Computed values

With r²SCAN+rVV10, we obtain for Sr2Se3 [C2/c] a gap slope with pressure of -17.6 meV/GPa, a calculated gap slope with log volume of 0.73 eV, a calculated least direct gap slope with log volume of 0.21 eV and a hydrostatic bulk modulus of 41.6 GPa.
Calculations on SrCu2F6 (strontium copper fluoride) [#12] with r²SCAN+U yield a volume of 14 Å³ per atom.
With r²SCAN+rVV10, we obtain for C5H4AgF3N2O3S [#15] an electrons per atom (filled shells, N 2p) of 3.0, a band centre from the valence band top (filled shells, N 2p) of -5.33 eV, an electrons per atom (filled shells, H 1s) of 0.6, a band centre from the valence band top (filled shells, H 1s) of -6.82 eV, an electrons per atom (filled shells, S 3p) of 1.4 and a band centre from the valence band top (filled shells, S 3p) of -7.34 eV.
With r2SCAN meta-GGA, we obtain for Sr2Ni5B4 (strontium nickel boride) [#12] a shear modulus of 66.1 GPa, a Young's modulus of 169 GPa, a Poisson ratio of 0.28, a density of 6.09 g/cm³, a hydrostatic bulk modulus of 125 GPa and a universal anisotropy index of 0.61.
With r²SCAN shifted to the HSE06 gap + SOC, we obtain for PbInI2Cl [#63] a calculated onset above band gap of 0.05 eV, an onset of direct absorption at 10 per μm of 2.61 eV, a direct absorption at 589 nm of 0.87 per μm and an efficiency of an ideal solar cell 0.5 μm thick by direct absorption of 19.3 %.
Calculations on the Ti-V-Ru compound TiV2Ru [#216] with r2SCAN meta-GGA yield a site moments (Ti) of 0.12 μB and a site moments (Ru) of 0.19 μB.
Calculations on CdGaSbS [#160] with r²SCAN + SOC yield a valence spin splitting of 0.00 meV, a conduction spin splitting of 1 meV and a conduction spin splitting coefficient α of 0.21 eV Å.
With r2SCAN meta-GGA, we obtain for NdRhGe2 (neodymium rhodium germanide) [#63] a bulk modulus of 112 GPa.
With r2SCAN meta-GGA, we obtain for Ba(BrO3)2 [#43] a nearest neighbours (Br–O) of 1.65 Å and a nearest neighbours (Ba–O) of 2.72 Å.
With r2SCAN meta-GGA, we obtain for the Sc-V-Co compound Sc2VCo3 [#166] a bulk modulus of 162 GPa.
With r2SCAN meta-GGA, we obtain for CaCo4B4 (calcium cobalt boride) [#86] an elastic constant (C11) of 336 GPa, an elastic constant (C12) of 138 GPa, an elastic constant (C13) of 104 GPa, an elastic constant (C33) of 518 GPa, an elastic constant (C44) of 120 GPa and an elastic constant (C66) of 143 GPa.
Calculations on Mg3Rh4Si [I4/mmm] with r2SCAN meta-GGA yield an electrons per atom (filled shells, Rh 4d) of 8.7, a band centre from the Fermi level (filled shells, Rh 4d) of -2.30 eV, an electrons per atom (filled shells, Si 3p) of 2.9 and a band centre from the Fermi level (filled shells, Si 3p) of -4.21 eV.